Computed values

[r2SCAN] RbBa2PO3NF (space group P21/c, monoclinic): G = 28 GPa, Young's modulus E = 75 GPa
[HSE06] BiAs3O6 (space group P212121, orthorhombic): calculated E_g (direct) = 3.52 eV
[r2SCAN+rVV10] BaBeSi (space group P63/mmc, hexagonal): G = 37 GPa, Young's modulus E = 89 GPa
[r2SCAN+rVV10] SrLaMgFeO6 (space group R3, rhombohedral): volume = 11.3 Å3/atom
[r2SCAN] (110)-oriented ZrTaOs2 surface (space group Fm-3m, cubic): workfunction = 4.40 eV
[HSE06] calcium metagermanate garnet: calculated E_g (direct) = 4.65 eV
[r2SCAN] Cs4Rb8Cu12SbO4(AsO4)7 (space group R3m), (11-23) surface (remark: may be polar): surface energy σ = 0.56 J/m2
[r2SCAN] LiP3H2 (space group Cc, monoclinic): volume = 17.1 Å3/atom
[r2SCAN] SrSc2Zr2Sb2S (space group I4/mmm, tetragonal): G = 39 GPa, Young's modulus E = 100 GPa
[r2SCAN] TaNbPb (space group P4/nmm): weighted surface energy of the Wulff shape = 0.48 J/m2, proportion of the equilibrium particle surface occupied by the dominant facet type = 75 %, flatness of the equilibrium crystal shape = 6.14, elongation of the equilibrium crystal habit = 1, equilibrium crystal shape (ECS) sphericity Ψ = 0.56, formation energy at a particle size of 5 nm = 0.293 eV per atom
[r2SCAN] (10-11)-oriented Ta26C27 surface (space group R-3m, rhombohedral): workfunction = 3.57 eV
[r2SCAN] Ca7H12Cl2 (space group P-6, hexagonal): bulk modulus B = 49 GPa
[PBEsol] Hg2Nb2O7 pyrochlore: bulk modulus B = 159 GPa
[r2SCAN] SrRu2Ge2 (space group I4/mmm, tetragonal): ρ = 7.50 g cm⁻³, energy relative to competing phases = -101 meV/atom, E_coh per atom = 4.98 eV per atom, total DOS at the Fermi energy = 0.36 per eV per atom
[PBEsol] Ca3ZnO (space group Pm-3m, cubic): bulk modulus B = 51 GPa
[r2SCAN] (001)-oriented CsAg7Bi8F32 surface (space group P4/mmm, tetragonal): surface energy σ = 0.34 J/m2
[GLLB-SC] cubic rubidium cadmium fluoride (space group Pm-3m, cubic): calculated minimum direct gap minus fundamental gap from GLLB-SC = 1.60 eV
[r2SCAN+rVV10] ordered Hg0.8Cd0.2Te (space group P21, monoclinic): bulk modulus B = 23 GPa
[r2SCAN] ZnGa2GeP4 (space group I-42m, tetragonal): ion-clamped dielectric constant (r²SCAN) = 9.92
[r2SCAN+rVV10] aluminum phosphide (space group Pbam, orthorhombic): magnetization M = 0.00 μB per atom
[r2SCAN] TiTa2N5 (space group Cmcm, orthorhombic) (remark: the magnetic order is undecided): maximum local magnetic moment = 0.13 μ_B, volume magnetization μ_0M = 0.07 T, magnitude of the spin polarization at the Fermi level = 37 %, lowest energy among non-FM spin configurations, referenced to FM = 1 meV per magnetic atom
[r2SCAN] PtGaSe (space group P21/c, monoclinic): volume = 18.8 Å3/atom
[r2SCAN] ordered Hf0.5Zr1.5Pd (space group P4mm, tetragonal): volume = 19.8 Å3/atom
[r2SCAN] BaSc8SnSb2Te7 (space group P2/m, monoclinic): volume = 29.3 Å3/atom
[HSE06] gadolinium zirconate (space group Amm2, orthorhombic): calculated E_g (direct) = 5.23 eV
[r2SCAN+rVV10] ordered In0.5Al0.5F2 (space group P4/mbm, tetragonal): ρ = 4.50 g cm⁻³, E_coh per atom = 4.85 eV per atom
[r2SCAN+rVV10] 6H-boron nitride (space group P63mc, hexagonal): magnetization M = 0.00 μB per atom
[r2SCAN] BaZr12C9O6 (space group P4/mmm, tetragonal): magnetization M = 0.00 μB per atom
[DD-RSH-CAM with spin-orbit coupling] barium pyrovanadate (space group P-1, triclinic): calculated E_g^dir − E_g (DD-RSH-CAM) = 0.03 eV
[r2SCAN] Li2Pd3Be2 (space group I4/mmm), (001) surface: surface energy σ = 0.31 J/m2
[derived from HSE06, and from the study of self-trapping (r2SCAN, with the carrier's self-interaction removed)] NaCaVO4 (space group Cmcm, orthorhombic): calculated band gap minus the self-trapped hole level depth = 3.54 eV
[PBEsol] IrZn (space group P-6m2, hexagonal): bulk modulus B = 240 GPa